Simulation summary

monoclinic Cs₂SiSb₂ (C2/c) | r²SCAN+rVV10 | net magnetic moment: 0.00 μB/atom
Zn3Mo2O9 (P21/m), (101) surface | r2SCAN | surface energy: 0.44 J/m2
Mg9PdSi10P20 (P1) | r2SCAN | formation energy: -0.45 eV/atom
Ac2TeS2 (P-3m1), start: r²SCAN | GW (G₀W₀@r²SCAN) | theoretical band gap: 3.58 eV
Sr9Bi2Te6 (P21/c), Te vacancy | r²SCAN+rVV10, against HSE06's band edges | defect's donor level, below the conduction-band bottom: 0.41 eV | defect's deepest level, from the nearer band edge: 0.41 eV
orthorhombic GaSi₂As (Pmn2₁) | r2SCAN | bulk modulus: 83 GPa
monoclinic LiScZrSn₂Ta₂O₁₃ (P2₁) | HSE06 | net magnetic moment: 0.00 μB/atom
tetragonal CsIr₂Ge₂ (I4/mmm) | r2SCAN | volume: 25.0 Å³/atom
Mn3Al (I4/mmm), neutral Mn vacancy, Mn-rich | r2SCAN | formation energy: 1.79 eV
hexagonal Ti₃Nb₃Pb₂B (P-62m) | PBEsol | shear modulus: 55 GPa | Young's modulus: 143 GPa
orthorhombic RhSn₁₀Ge₄SbO₃₂ (F222) | HSE06 | theoretical band gap: 1.55 eV
w-BN (P6₃mc) | HSEsol | theoretical band gap: 6.36 eV; vs measured: BN (hexagonal, P63/mmc): band gap 5.8 eV (direct)
TiVGaC (P63mc) | r2SCAN | formation energy: -0.72 eV/atom
orthorhombic BaGe₂O₅ (Cmce), (001) face | r2SCAN | surface energy: 0.36 J/m2
monoclinic La₂SbN (P2₁/m) | r2SCAN | volume: 27.2 Å³/atom
tetragonal Gd₃Lu₅Sc₂H₁₀O₁₀ (P-4m2) | HSE06 | largest atomic moment: 6.84 μB | magnetisation: 0.00 T | lead of parallel spins over the best other order: -1 meV per magnetic atom
monoclinic ScSbSe₃ (P2₁/c) | r²SCAN+rVV10 | volume: 27.2 Å³/atom
triclinic Tl₂SbF₇ (P-1) | r2SCAN | volume: 18.2 Å³/atom
monoclinic Ag₂Mg₂AlV₃O₁₂ (Cc), elements: metals | PBEsol | energy of the cheapest swap of two unlike atoms: 0.05 eV
tetragonal ordered Sn₀.₅Si₀.₅Se₂ (I-4), (110) face | r²SCAN+rVV10 | ionization energy: 5.78 eV
monoclinic Cu₄Mg₄NiO₉ (C2/m) | HSE06 | largest atomic moment: 1.67 μB | magnetisation: 0.00 T | lead of parallel spins over the best other order: -71 meV per magnetic atom
monoclinic YBe₂B₁₃ (C2/m) | r2SCAN | volume: 8.0 Å³/atom
cubic FeHfTe (F-43m), (110) face, non-spin-polarized | r2SCAN | surface energy: 1.62 J/m2
rhombohedral CsNi₂₇Ge₉Te₁₈ (R3m) | r²SCAN+rVV10 | density: 6.22 g/cm³ | energy above competing phases: 52 meV/atom | cohesive energy: 4.15 eV/atom | states at Fermi level: 0.50 per eV per atom